- BaSrTi2O6 (Fm-3m): PBEsol B$_0$ 183 GPa
- LaLuY$_2$O$_6$ (lanthanum lutetium yttrium oxide) (P3m1, trigonal): SevenNet-0 (machine-learned potential) B$_0$ 132 GPa
- Ca$_3$Ag$_3$SbPAs (P-6, hexagonal): PET-OMAD-S+D3(BJ) (machine-learned potential) B$_0$ 74 GPa
- ScInN$_2$ (scandium indium nitride) (P2/m, monoclinic): SevenNet-l3i5 (machine-learned potential) B$_0$ 178 GPa
- In2Ga2SSe3 (P3m1): MACE-MPA-0+D3(BJ) (machine-learned potential) B$_0$ 29 GPa
- Li$_4$Cl$_3$Br (C2/m, monoclinic): PBEsol B$_0$ 33 GPa
- InAlS$_3$ (indium aluminum sulfide) (R3c, rhombohedral): PBE B$_0$ 81 GPa
- Mg2SnSiN4 (I-4): MACE-MPA-0 (machine-learned potential) B$_0$ 140 GPa
- BiSb$_3$S$_3$Te$_3$ (Cm, monoclinic): SevenNet-0+D3(BJ) (machine-learned potential) B$_0$ 39 GPa
- Ru (Fm-3m): PBEsol+D3(BJ)-ATM B$_0$ 359 GPa; vs measured: Ru (P63/mmc): bulk modulus 320.8 GPa (300 K)
- AlGa$_3$PBi$_2$Sb (Cm, monoclinic): PET-MAD-S 1.6 (machine-learned potential) B$_0$ 50 GPa
- Cd$_2$Zn$_2$Te$_3$Se (R3m, rhombohedral): PET-OMAD-S (machine-learned potential) B$_0$ 46 GPa